At the LAK on r2SCAN geometries level, an O atom (bonded to 1 Ga and 3 Zn; 2.95 Å from the defect) at an O vacancy (charge 0; the missing O was bonded to 1 In, 1 Ga and 2 Zn; nearest metals Zn at 1.5 Å, Ga at 2.0 Å, Zn at 2.3 Å, In at 2.9 Å and Ga at 3.3 Å) in non-crystalline InGaZnO$_{4}$ (remark: such values missed their lab check; a learned potential made the glass) shows a nuclear quadrupole coupling constant C_Q of ¹⁷O of 2.46 MHz.